Simulation summary

According to revPBE, Sc8AlYN10 [Cmmm, no. 65] (remark: doubtful: it includes the strain energy of another functional's geometry) has a formation energy referenced to the I4/mmm phases of YSc4N5 and AlSc4N5 of 23.48 meV/atom. At the DFT (PBEsol) level, a Bi-on-Ge substitution (site 2 of 6) in SiGe [Cm, no. 8] (16.7% Bi doping) shows a unit-cell parameter a of 9.885 angstrom, a b of 3.951 angstrom, a lattice constant c of 15.55 angstrom, an average of the 4 shortest interatomic distances from the doping site of 2.678 angstrom and a relative change in mean atomic volume of 6.554 %. At the rev-vdW-DF2 level, a Sb-on-Te substitution in MoSeTe [P6_3mc, no. 186] (sublattice concentration 1/8) shows a unit-cell parameter a of 3.413 angstrom, a lattice constant c of 13.38 angstrom, an average of the 3 shortest interatomic distances from the doping site of 2.793 angstrom and a relative change in mean atomic volume of -1.006 %. At the DFT (PBE) level, a HfPdO3(11-20) slab [R-3, no. 148] (8.2 Å thick film) shows a geometric slab thickness excluding atomic radii of 7.450 angstrom. According to hybrid DFT (HSE06), CsTlTiF6 [P3m1] (remark: doubtful: it includes the strain energy of another functional's geometry) has a formation energy referenced to the P-3m1 phases of Tl2TiF6 and Cs2TiF6 of 0.525 meV/atom. According to DFT (r2SCAN), SnGe3S6Se2 [P1, no. 1] has a highest zone-center phonon frequency of the computed cell of 401.3 cm^-1 and a formation energy referenced to the C2 phases of Sn2S3Se and Ge2S3Se of 0.116 meV/atom. According to HSE06+D3(BJ)-ATM, a GaIn4P5(11-20) slab [R3m, no. 160] (4.1 Å thick film) has an IP of 5.9 eV. At the DFT (PBEsol) level, an Ag-on-Pt substitution in half-Heusler yttrium platinum bismuthide (sublattice concentration 1/8) (remark: doubtful) shows a ΔE_sub of 1.9 eV.